Within rev-vdW-DF2, Cu in place of one Ru atom 0.3 Å below the Ru(10-11) surface is found to have a signed vertical distance of Cu above the clean slab's top atoms of -0.23 Å, an off-site displacement of Cu of 0.07 Å, a r(Cu–nearest Ru) of 2.62 Å, an atoms-in-molecules (AIM) charge of copper of 0.02 e and a maximum relaxation distance of any host atom of 0.06 Å.